DFT results

RPBE//rev-vdW-DF2 gives BHI* → BI* + H* on Mo(110) (remark: the barrier may be far too high, as the path may not begin at the reactant's lowest pose; only an estimate, as no saddle converged) an activation barrier from the adsorbed reactant of 0.40 eV. PBEsol ΔSCF on r2SCAN+rVV10 geometries gives a Br atom (bonded to 3 Ru of the surface; one of 2 alike) of reacted Br2 (split into 2 × Br (on Ru)) on bare Ru(0001) (coverage 0.99 per nm²) (remark: other products may be lower) a core-level Br 3d5/2 binding energy (from the Fermi level, calibrated to one measured line) of 69.39 eV. HSE06 predicts that a lanthanum atom occupying a boron lattice site in c-BAs (remark: not converged with the cell's size) has an emission width at 300 K (electron capture at charge +1) of 0.22 eV. HSE06 on r2SCAN geometries predicts that a Ga atom (bonded to 4 O; 2.97 Å from the defect) at an O vacancy holding one H (charge -1; as H on metal; the missing O was bonded to 2 In and 2 Zn; nearest metals Zn at 2.1 Å, In at 2.2 Å, In at 2.3 Å, Zn at 2.3 Å and Ga at 3.4 Å) in InGaZnO4 (amorphous, low density, 5.24 g/cm³) (remark: such values missed their lab check; a learned potential made the glass; it may ionize in a larger cell; metals trap two of the electrons, and in HSE06 such forms are almost never as stable as charge +1) has a quadrupole coupling C_Q of ⁷¹Ga of 15.5 MHz. r2SCAN on r2SCAN+rVV10 geometries predicts that a Hf atom (bonded to 4 F, and to 3 O of the surface) of intact adsorbed HfF4 on dried amorphous SiO2, with strained, exposed Si and 1.4 free OH per nm² (coverage 0.69 per nm²) (remark: one small patch, and a learned potential made the glass; the surface is metastable, as it has a lower form; partly dissociated, with a bond stretched by over 18%; at best metastable, as a reacted form is lower) has a Bader charge of Hf (ground state) of 2.74 e, a Bader charge of Hf (with the core hole, counting its charge) of 2.97 e and an adsorbate's gain of Bader electrons with the core hole (which overstates the charge transfer) of 0.34. RPBE//rev-vdW-DF2 gives the reaction Al(CH3CH(CH2)CH3)3* → Al(CH3CH(CH2)CH3)2* + CH3CH(CH2)CH3* on Al-terminated θ-CuAl2(001) precovered with 2.7 CH3CH(CH2)CH3 per nm² (1.83 nm² cell) (remark: the layer rearranges into a higher form than its reference, and a lower one may exist; it may split as it lands; the search may have missed a lower arrangement of the layer; no saddle, as the path falls straight to the products; the reactant is unbound in this method, so this means little) an energy of the proposed path's top above the adsorbed reactant of 0.30 eV. PBEsol ΔSCF on r2SCAN geometries gives an aluminum atom occupying an yttrium lattice site in cubic Y2O3 [Ia-3, No. 206] (charge 0, on the Y site with 6 O at 2.25 to 2.33 Å, atom: O with 3 Y at 2.15 to 2.18 Å, 2.8 Å from the defect) (remark: such values missed their lab check) a core-level O 1s binding-energy shift (relative to the perfect crystal) of -0.48 eV. harmonic transition-state theory on RPBE//rev-vdW-DF2 predicts that the reaction Ti(CH3CH(CH2)CH3)(CH3)Cl2* → Ti(CH3)Cl2* + CH3CH(CH2)CH3* on Al-terminated γ-TiAl(110) (remark: the saddle has no imaginary mode on a rigid slab; may include the slab's own magnetism) has a log10 of the forward rate constant in s⁻¹ (200 °C) of 8.3, a log10 of the forward rate constant in s⁻¹ (300 °C) of 9.2 and a log10 of the forward rate constant in s⁻¹ (400 °C) of 9.9. ωB97X-D3(BJ) gives an intermediate of the gas-phase ligand exchange Ti(N(CH3)2)3Cp + BH3 → TiH(N(CH3)2)2Cp + BH2N(CH3)2 (singlet, with both the old and the new bonds) a Ti-N distance (bond that the reaction breaks) of 2.13 Å, a Ti-N Mayer bond order (bond that the reaction breaks) of 0.53, a B-H distance (bond that the reaction breaks) of 1.27 Å, a B-H Mayer bond order (bond that the reaction breaks) of 0.67, a Ti-H distance (bond that the reaction forms) of 1.95 Å and a Ti-H Mayer bond order (bond that the reaction forms) of 0.33. r2SCAN predicts that S substituting for Ti at the metastable form of the coincidence interface of C54 TiSi2(001) with N-terminated wurtzite AlN(000-1) (one solute atom per 0.79 nm², matched at 4:9 surface cells, rotated by 0.1°, AlN strained by 2.5% and 1.9%, with a the shortest axis and c the longest) (remark: not checked against measurements; an idealized interface, with no sites tried inside the AlN; the clean interface may be only metastable; the fracture surfaces are metastable; the conductor would break within itself first) has a free-surface segregation energy from a substitutional site in bulk TiSi2 (negative if bound) (solute on the TiSi2 fracture surface) of -4.86 eV. harmonic transition-state theory on RPBE//rev-vdW-DF2 predicts that the reaction TiCpCl3* + Al(CH3)2Cl* → TiCpCl2* + Al(CH3)2Cl2* on Al-terminated Al3Ti(110) (remark: only an estimate, as no saddle converged) has a log10 of the backward rate constant in s⁻¹ (300 °C, per site at unit coverages) of 2.4. r2SCAN on r2SCAN+rVV10 geometries predicts that an O atom (in C6H15O3Si; bonded to C and Si) of reacted Si(OEt)4 (split into C6H15O3Si (on W) and C2H5O (on W)) on pristine W(110) (coverage 0.88 per nm²) (remark: other products may be lower) has a Bader charge of O (ground state) of -1.38 e, a Bader charge of O (with the core hole, counting its charge) of -0.81 e and an adsorbate's gain of Bader electrons with the core hole (which overstates the charge transfer) of 0.66. transition-state theory on r2SCAN+rVV10 predicts that (dimethylamino)trimethylsilane adsorbed on Si0.5Ge0.5(100), with OH on each dimer's Si and H on its Ge, on alternate sides of the row (1.22 nm² cell) (remark: not checked against measurements; one random arrangement of the alloy) has a Arrhenius activation energy of molecular desorption (250 °C) of 0.77 eV, a log10 of the prefactor of molecular desorption in s⁻¹ (250 °C) of 18.0, a log10 of the rate constant of molecular desorption in s⁻¹ (150 °C) of 8.9, a log10 of the rate constant of molecular desorption in s⁻¹ (250 °C) of 10.6, a log10 of the rate constant of molecular desorption in s⁻¹ (350 °C) of 11.8 and a log10 of the rate constant of molecular desorption in s⁻¹ (450 °C) of 12.6. LAK on r2SCAN geometries predicts that a Ga atom (bonded to 4 O; 3.58 Å from the defect) at interstitial H (charge -1; as H on metal; nearest metals Ga at 1.6 Å, Ga at 2.4 Å, Zn at 2.4 Å, Zn at 2.9 Å and In at 3.2 Å) in a-InGaZnO (In:Ga:Zn = 5:1:6) (remark: such values missed their lab check; a learned potential made the glass; usually not the lowest form at this charge) has a quadrupole coupling C_Q of ⁷¹Ga of 15.1 MHz. CCSD(T)//PBE0-D3(BJ) gives the gas-phase reaction Sr(OiPr)2 → Sr(OH)(OiPr) + propene (remark: not checked against measurements) an activation enthalpy at 298 K (one step) of 256.8 kJ/mol. ωB97M-V with measured sublimation enthalpies gives the reaction 1/2 [RhCl3]2(g) + 3 SiH2Cl2(g) → Rh(s) + 3 SiHCl3(g) + 3/2 H2(g) (remark: this method missed its lab check) a reaction enthalpy at 298 K of -5.12 eV.